{"formula": "SrSi(AsO4)2(001) surface", "sg": "C2/m", "case": "outermost layer a half layer of Sr, subsurface O, from the bulk band edges", "xc": "r²SCAN", "IP [eV]": 4.84}
{"formula": "ordered In0.25Al0.75P(100) surface", "sg": "P-43m", "case": "outermost layer Al (out of InAl), subsurface 2 P, from the bulk band edges", "xc": "HSE06", "IP [eV]": 6.53}
{"formula": "BaHf2O5(001) surface", "sg": "C2/m", "case": "outermost layer a half layer of Ba, subsurface O, from the bulk band edges", "xc": "HSE06", "IP [eV]": 4.85}
{"formula": "SrBi2Ta2O9(010) surface", "sg": "Aea2", "case": "outermost layer 2 O, subsurface Ta, from the bulk band edges", "xc": "r²SCAN", "IP [eV]": 7.04}